DFT results

Compound  Case  Method  Remark  Nuclear quadrupole coupling constant C_Q of ⁷¹Ga [MHz]  Asymmetry ηQ of the quadrupole coupling tensor
amorphous InGaZnO4 of low density (5.53 g/cm³)  Ga atom (with a share of the trapped electrons; neighbours O at 1.80 and 1.89 Å; nearest metal Ga at 2.46 Å; 3.21 Å from the defect) at interstitial H (charge -1; as a hydroxyl; nearest metals Zn at 2.4 Å, Ga at 2.5 Å, In at 2.5 Å, In at 2.8 Å and Ga at 3.2 Å)  HSE06 on r²SCAN geometries  such values missed their lab check; a learned potential made the glass; metals trap two of the electrons, and in HSE06 such forms are almost never as stable as charge +1; includes a lasting rearrangement of the glass  60.4  0.82